Formula & Space group & System & Method & Remark & Result \\
\hline
hexagonal CMo & P-6m2 & vacancy-mediated Os diffusion, on Mo's site, paired with a vacancy of Mo & r2SCAN & not checked against measurements; activation energies built on it missed their lab check & migration barrier E$_m$ (∥ [001]) 3.39 eV; upper bound on the 3D migration barrier 4.20 eV; maximum saddle-point energy of the dopant-moving jumps, with the lowest dopant–vacancy pair as zero 2.77 eV \\
MgF$_2$(110) facet & - & ligand transfer F* + AlCl(CH3)2 → Cl* + AlF(CH3)2, which hands Cl to a top Mg atom (originally bonded to 5 F), 1.58 nm² cell & RPBE//r²SCAN+rVV10 & not checked against measurements; the ligand ends on another atom & ΔE$_{rxn}$ from the most strongly bound state found to the separated products 1.18 eV \\
acidic W–O hydrolysis (cluster: WO$_2$(OH)-OWO$_2$OH, model for: WO$_3$, etchant: aq. H$_3$O⁺) & - & no further explicit waters, etchant at 1 mol/L, hydrolysis & ωB97M-V/C-PCM//B3LYP-D4 & this method missed its lab check; in ωB97M-V/SMD it lies below a neighboring minimum, so is no barrier from that side; includes the metal's uptake of water; the metal may hold too few waters; with so few waters the separated reactants lie too high, so the etchant seems too reactive; forms with a further bridge, which can be much lower, were left out & G(TS) − ΣG(isolated reactants) for W–O bond cleavage at 25 °C 12.4 kJ mol⁻¹ \\
fivefold site of GaF$_3$(01-12) & - & reaction Ga(acnac)2* + F* + Hacnac(g) → Ga(acnac)3* + HF(g) (acnac = 4-iminopent-2-en-2-olate) at a top Ga atom (originally bonded to 5 F), 2.01 nm² cell & ωB97M-V//r²SCAN+rVV10 & not checked against measurements; a state may be metastable & reaction energy of the ligand's uptake 0.42 eV \\
beta-N$_4$Si$_3$ & - & defect pair of a Hf atom occupying a Si lattice site and a Hf atom occupying a Si lattice site, charge -1, spin 1/2, about C1 symmetry, nucleus: Si with 4 N at 1.68 to 1.75 Å, 3.0 Å from the atom with the most spin & r²SCAN on HSE06 geometries & the isotropic part lacks core polarization & ²⁹Si isotropic hyperfine coupling constant -2.59 MHz; ²⁹Si dipolar hyperfine coupling T (A∥ = a$_{iso}$ + 2T) -2.98 MHz \\
h-BN & - & defect pair of a Si atom occupying a B lattice site and a Si atom occupying a B lattice site, at the measured lattice, charge +1, spin 1/2, about C1 symmetry, nucleus: Si with 4 N at 1.65 to 1.93 Å, part of the defect, 2.81 Å from the atom with the most spin & DD-PBE0 on HSE06 geometries & the isotropic part lacks core polarization & ²⁹Si isotropic hyperfine coupling constant 2.78 MHz; ²⁹Si dipolar hyperfine coupling T (A∥ = a$_{iso}$ + 2T) -0.74 MHz \\
(2×1)-reconstructed silicon (100) surface with one bromine atom bonded to each dimer atom & - & one impact of a neutral 25 eV Kr atom, incident along the normal, aimed at a point 0.1 Å from the highest Si atom, on a line that passes 0.77 Å from Br 2.1 Å above the top and 0.10 Å from Si at the top, slab at 0 K & r²SCAN molecular dynamics & one trajectory, not a mean & final KE of the retained atoms (t = 641 fs) 3.56 eV; potential energy change at the end of the simulation (641 fs) 10.87 eV; energy dissipated by the damping representing the surrounding solid by the end of the 641 fs run 9.68 eV \\
initially bare ZrN(100), after adsorbing 4.8 F per nm² & - & reaction HF(g) → F(surface) + 1/2 H2(g), 0.84 nm² cell & RPBE//r²SCAN+rVV10 & not checked against measurements & average reaction energy from zero to this coverage -1.92 eV \\